{"compound": "CaTeF6", "space_group": "C2/m", "method": "PBEsol", "remark": "doubtful", "electron band mass [mₑ]": 1.16}
{"compound": "Ba1 S4 Sr3", "space_group": "No. 123", "method": "MVS", "remark": "doubtful", "electron band mass [mₑ]": 0.44}
{"compound": "Ca1 Cs2 Mg2 S4", "space_group": "No. 12", "method": "r2SCAN", "electron band mass [mₑ]": 0.32}
{"compound": "Ag3TaS2Te2", "space_group": "C2", "method": "r2SCAN", "remark": "doubtful", "electron band mass [mₑ]": 0.58}
{"compound": "Ge1 Ir1 Li1 Zr1", "space_group": "No. 216", "method": "r2SCAN", "electron band mass [mₑ]": 0.48}
{"compound": "O5 Sb1 V1", "space_group": "No. 15", "method": "r2SCAN", "electron band mass [mₑ]": 1.33}
{"compound": "K4 Ni1 Se4 Zn1", "space_group": "No. 12", "method": "TASK", "electron band mass [mₑ]": 0.99}
{"compound": "Ga1 O3 Y1", "space_group": "No. 161", "method": "LDA", "electron band mass [mₑ]": 0.48}